Task: estimate the DFT-PBEsol result for SrAuBiSe3 (space group P21/m).
Answer: volume 25.5 Å³/atom